formula	system	theory	metastable transition level above valence band (+1/0) [eV]
monoclinic HfO₂	Hf-site Ba adjacent to an O vacancy	PBE0	1.06